Calculations on a Si dangling bond (backed by three Si) with added S near the interface of SiO2 on Si0.75Ge0.25(001) strained to Si (0.8 Å into the Si0.75Ge0.25 from interface 2) with HISS (remark: one site in one model; the site was built around H, so may be tight; a lower structure may be missing; the passivant also bonds to other atoms; the defect moves or rebonds away from this site; not checked against measurements) yield a sulfur binding energy (positive when bound, relative to the free atom) for a charge-conserving reaction at q = +1 of 4.45 eV and a binding energy of S in the p-type limit (E$_{F}$ at the Si$_{0.75}$Ge$_{0.25}$ VBM, free-atom reference, positive if bound) of 4.21 eV.
With DD-PBE0 on HSE06 geometries, we obtain for a complex of silicon replacing yttrium and silicon replacing yttrium in cubic yttrium oxide (space group Ia$\bar{3}$) (charge +1, spin 1/2, on the Y site with 6 O at a mean 2.28 Å and the Y site with 6 O at a mean 2.28 Å, about C1 symmetry, nucleus: Si with 4 O at 1.65 to 1.70 Å, part of the defect, 3.63 Å from the atom with the most spin) (remark: this charge is never the stable one; the isotropic part lacks core polarization) a ²⁹Si isotropic hyperfine coupling constant of -1.65 MHz and an anisotropic HF interaction constant b for ²⁹Si (defined by A∥ = a + 2b) of -0.16 MHz.